DFT results

compound & system & theory & remark & result \\
\hline
amorphous InGaZnO₄ & O atom (neighbours Ga at 1.86 Å (which has 4 O), Ga at 1.92 Å (5 O), Zn at 2.20 Å (5 O), In at 2.22 Å (6 O)), defect-free, melt-quenched sample 3 & r2SCAN ΔSCF & not checked against measurements; a learned potential made the glass & core-level O 1s binding-energy shift (relative to its element's mean in the defect-free film) 0.37 eV \\
amorphous SiO2 with 4.1 OH per nm² & bis(cyclopentadienyl)dimethylhafnium adsorbed on a full inhibitor layer of acetic acid (bound by AcOH + OH* → C2H3O2* + H2O; 3.4 per nm²), less one molecule per cell,, 1.45 nm² cell & ωB97M-V//r2SCAN+rVV10 & not checked against measurements; one patch of a glass that a learned potential made; the slab has a lower form & molecular adsorption energy (negative if bound) -0.89 eV \\